crystal  method  remark  Schottky barrier to the conduction band [eV]  Schottky barrier to the valence band [eV]
Nb5Si3/Si(100), with interfacial Sc  r2SCAN with HSE06 band edges  this method failed its lab check  0.31  0.81